DFT results

crystal & symmetry & method & result \\
\hline
Zn2O2F4 & C2/m, No. 12 & r²SCAN+rVV10 shifted to the HSE06 gap & n (λ = 589 nm, E at 39° to a) 1.45; refractive index at 589 nm in a direction 32° from the b axis 1.47; refractive index at 589 nm at 15° to the c axis 1.53 \\
strontium rhodium osmium oxide SrRhOsO6 & P312, No. 149 & r²SCAN shifted to the HSE06 gap & n_⊥c (λ = 589 nm) 3.67; n_c(589 nm) 2.14 \\
CH10Cl3MnNO2 & P2_1/c, No. 14 & r²SCAN+U+rVV10 shifted to the HSE06 gap & n (λ = 589 nm, E at 5° to a) 1.62; principal refractive index at 589 nm (axis nearly normal to the ab plane) 1.65; refractive index along the b axis at 589 nm 1.68 \\
Ho2O2Se & P-3m1 & r²SCAN shifted to the HSE06 gap & n_⊥c (λ = 589 nm) 2.30; n_c(589 nm) 2.34 \\
K2PbTeO6 & R3 & r²SCAN shifted to the HSE06 gap & n_⊥c (λ = 589 nm) 1.94; n_c(589 nm) 1.83 \\
C14H13N5O2S & P-1 & r²SCAN+rVV10 shifted to the HSE06 gap & n (λ = 589 nm, E at 32° to a) 1.58; refractive index at 589 nm in a direction 31° from the b axis 2.24; refractive index at 589 nm at 48° to the c axis 2.34 \\
K2SrF6 & P-1 & r²SCAN shifted to the HSE06 gap & refractive index at 589 nm at 33° to the c axis 1.40; n (λ = 589 nm, E at 45° to a) 1.41; refractive index at 589 nm in a direction 29° from the b axis 2.57 \\
TaP4S5Cl5 & P-1, No. 2 & r²SCAN+rVV10 shifted to the HSE06 gap & n (λ = 589 nm, E at 16° to a) 2.25; refractive index at 589 nm at 26° to the c axis 2.36; refractive index at 589 nm in a direction 12° from the b axis 2.47 \\
Mg2InOsO6 & R3 & r²SCAN shifted to the HSE06 gap & n_⊥c (λ = 589 nm) 2.27; n_c(589 nm) 2.24 \\
CuGeF6 & P-1, No. 2 & r²SCAN shifted to the HSE06 gap & n (λ = 589 nm, E at 61° to a) 1.45; refractive index at 589 nm in a direction 33° from the b axis 1.48; refractive index at 589 nm at 47° to the c axis 1.49 \\
strontium lutetium oxide Sr3Lu4O9 & R32, No. 155 & r²SCAN shifted to the HSE06 gap & n_⊥c (λ = 589 nm) 1.92; n_c(589 nm) 1.94 \\
YBr2Cl & C2/m, No. 12 & r²SCAN+rVV10 shifted to the HSE06 gap & refractive index at 589 nm at 40° to the c axis 1.82; refractive index along the b axis at 589 nm 1.85; n (λ = 589 nm, E at 20° to a) 1.88 \\